Computed values

PbPt on amorphous Al2O3 by r2SCAN meta-GGA (remark: a learned potential made the glass) → vacuum work function of the separated metal slab 3.84 eV, unrelaxed work of separation 0.261 J m-2
Rh3Al/a-Al2O3 by r2SCAN meta-GGA (remark: a learned potential made the glass) → vacuum work function of the separated metal slab 4.60 eV, unrelaxed work of separation 1.60 J m-2